First-principles data

With ωB97X-D3(BJ), we obtain for the gas-phase ligand exchange ZrH2Cl2 + SiH4 → ZrH3Cl + SiH3Cl a length of the reacting Zr–Cl bond in the first reactant of 2.32 Å, a MBO of the reacting Zr–Cl bond in reactant 1 of 1.11, a net charge on the Zr atom in reactant 1 by Hirshfeld partitioning of 0.67 e, a length of the reacting Si–H bond in the second reactant of 1.48 Å, a Mayer bond order of the reacting Si-H bond in the second reactant of 0.96 and a Hirshfeld charge at the Si center of the second reactant of 0.29 e.